Q: What does HSE give for La₂Pd₄GaAl₃ (space group P4̄m2) (-3.6% uniaxial strain along [001])?
A: The volume is 19.6 Å³ per atom.

Task: estimate the r²SCAN result for Pt₆ZnSb (space group P4/mmm) (-1.2% biaxial strain in the (001) plane).
Answer: volume 15.5 Å³ per atom

Task: estimate the GGA-PBEsol result for Al₃Ga₃N₅As (space group P3m1).
Answer: density of states within about 0.4 eV of the Fermi level 0.123 states/eV per atom

Q: What does LAK give for Cu₄Pd₃Sn₃ (space group P3m1) (remark: doubtful)?
A: The density of states within about 0.2 eV of the Fermi level is 0.442 states/eV per atom.

Task: estimate the DFT-LDA result for WCoPt₂ (space group P4/mmm) (remark: not the ground state).
Answer: density of states within about 0.2 eV of the Fermi level 1.473 states/eV per atom, mean Fermi velocity 2.457 10⁵ m/s and largest spin moment on one atom 0.000 μB

Q: What does mBEEF give for HfRuSi (space group P-62m)?
A: The volume is 15.2 Å³ per atom.

Q: What does BLYP give for LaOs₂Zn₂C (space group P4/mmm) (remark: doubtful: it includes the strain energy of another functional's geometry)?
A: The energy of formation is -0.28 eV per atom.

Task: estimate the GGA-PBEsol result for TiMoN₂ (space group P6₃/mmc) (+0.75% shear strain between [1-100] and [0001]).
Answer: density of states within about 0.2 eV of the Fermi level 0.408 states/eV per atom, energy relative to the unstrained cell 0.395 meV/atom and shear stress 1.767 GPa

Q: What does GGA-PBEsol give for TaNbPd₃ (space group P4mm)?
A: The density of states within about 0.2 eV of the Fermi level is 0.692 states/eV per atom.

Task: estimate the MS0 result for CaAu₂SiSe₄ (space group I222).
Answer: calculated smallest direct gap 2.238 eV

Task: estimate the HSE result for Tl₄CdHgSi₂Se₈ (space group P4̄2m).
Answer: onset of strong absorption (10 per μm) 2.429 eV, reflectance at 589 nm 29.51 %, refractive index at 589 nm 3.372, refractive index at 193 nm 1.826 and extinction coefficient at 193 nm 1.994

Q: What does HSE06+BSE give for NaInHfF₆ (space group P312)?
A: The binding energy of the lowest direct exciton is 1.142 eV, the energy of the lowest bright exciton is 4.413 eV and the refractive index at 589 nm with excitons is 1.754.

Task: estimate the r²SCAN result for PrMnTiSn2 (space group I-4m2) (remark: doubtful).
Answer: volume 24.0 Å³ per atom

Task: estimate the HSE result for MgZnSe₂ (space group R3m) (+2.4% biaxial strain in the (10-10) plane).
Answer: lattice constant c 41.46 Å, density 4.047 g/cm³, mean distance to the nearest neighbour 2.523 Å, shortest distance from Zn to its first shell of neighbours 2.498 Å, longest distance from Zn to its first shell of neighbours 2.533 Å and strain normal to the (10-10) plane -2.035 %

Q: What does DFT-LDA give for TlCaSbCl6 (space group P312) (remark: doubtful: it relaxed to a cell whose proportions differ from the given one's by over 8%)?
A: The mean electron mass is 1.17 electron masses.

Q: What does rev-vdW-DF2 give for CrPd2O6 (space group C2/m) (spins ferromagnetic)?
A: The largest spin moment on one atom is 1.985 μB.